Simulation summary

Task: estimate the r²SCAN result for an In atom (bonded to 5 O; 3.80 Å from the defect) at an O vacancy with one H 3.5 Å away (charge -1; as H on metal; the missing O was bonded to 1 In and 3 Zn; the metals nearest to the vacant site are Zn at 1.5 Å, Zn at 2.0 Å, Zn at 2.1 Å, In at 2.1 Å and In at 3.5 Å) in amorphous oxide of In and Zn in the atomic ratio 1:3 (remark: such values missed their lab check, which had only other elements; a learned potential made the glass; it may ionize in a larger cell; metals trap two of the electrons, and in HSE06 such forms are almost never as stable as charge +1).
Answer: ¹¹⁵In C_Q 228 MHz and asymmetry parameter η of the electric field gradient tensor 0.89

Q: What does r²SCAN give for an In atom (bonded to 5 O; 3.53 Å from the defect) at interstitial H (charge -1; as H on metal; nearest metals Ga at 1.5 Å, Ga at 2.8 Å, Ga at 3.0 Å, Ga at 3.3 Å and In at 3.4 Å) in amorphous oxide of In and Ga in the atomic ratio 1:2 (remark: such values missed their lab check, which had only other elements; a learned potential made the glass; usually not the lowest form at this charge)?
A: The ¹¹⁵In C_Q is -220 MHz and the asymmetry parameter η of the electric field gradient tensor is 0.68.

Task: estimate the HSE06 on r2SCAN geometries result for an In atom (bonded to 6 O at 2.09 to 2.36 Å) in amorphous In-Ga oxide (In:Ga = 3:1) (defect-free, quenched sample 8) (remark: such values missed their lab check, which had only other elements; a learned potential made the glass).
Answer: ¹¹⁵In C_Q -223 MHz

Task: estimate the r²SCAN result for an In atom (bonded to 6 O at 2.09 to 2.45 Å) in In-Ga-Zn oxide (amorphous, 2:3:1 metal atomic ratio) (defect-free, melt-quenched sample 5) (remark: such values missed their lab check, which had only other elements; a learned potential made the glass).
Answer: ¹¹⁵In C_Q 271 MHz and asymmetry parameter η of the electric field gradient tensor 0.64